DFT results

We ran ωB97X-D3(BJ) on the transition state of the gas-phase protolysis SnCl2 + HI → SnClI + HCl (singlet path) and found that its magnitude of the imaginary frequency is 411 cm-1 and its total Hirshfeld charge on the first reactant's atoms is -0.06 e.
When a Ga atom (bonded to 4 O; 2.72 Å from the defect) at interstitial H (charge -1; as a hydroxyl; nearest metals Zn at 2.5 Å, Zn at 2.6 Å, Zn at 2.6 Å, Ga at 2.7 Å and In at 2.7 Å) in a-In–Ga–Zn–O with cation ratio In:Ga:Zn = 2:1:3 is calculated with DFT-r2SCAN (remark: such values missed their lab check; a learned potential made the glass; it may ionize in a larger cell; metals trap two of the electrons, and in HSE06 such forms are almost never as stable as charge +1), the quadrupole coupling C_Q of ⁷¹Ga is 15.3 MHz and the field-gradient asymmetry η is 0.79.
When the reaction N2O* → N2* + O* on Rh(111) precovered with 1.9 (Cp) per nm² (1.57 nm² cell) is calculated with optB88-vdW//rev-vdW-DF2 (remark: not checked against measurements), the reaction energy (each species adsorbed separately) is -2.40 eV.
When the [1-10] step on the (110) surface of MoSi2 (C11b-type, (3 3 -2) vicinal surface, terrace width 11.7 Å, unreconstructed one-layer-high step, edge termination most stable in PBEsol at mid-range μ, lowest-coordinated Si with CN = 5, non-stoichiometric with +1 Si per period beyond bulk and terrace content) is calculated with DFT-PBEsol (remark: such dipoles came out smaller than the few measured ones), the step dipole moment per period (positive if it lowers the work function) is -0.113 D.